Simulation summary

| Crystal | Symmetry | Case | Functional | Remark | Result |
|---|---|---|---|---|---|
| hexagonal ZrBaAs2 | P63/mmc, No. 194 | -1% biaxial strain in the (10-10) plane | GGA-PBEsol | - | density of states within about 0.2 eV of the Fermi level 0.204 states/eV per atom; energy relative to the unstrained cell 2.007 meV/atom; mean in-plane stress, positive in tension -1.218 GPa |
| tetragonal AlInCaSe4 | I-4, No. 82 | +2% biaxial strain in the (100) plane | HSE | - | mean electron mass 0.30 electron masses |
| orthorhombic PtFeRuV | Pmmm, No. 47 | - | GGA-PBEsol | doubtful | energy of formation -0.29 eV per atom |
| cubic Ir2RuGe | Fm-3m, No. 225 | - | LDA | - | volume 14.1 Å³ per atom |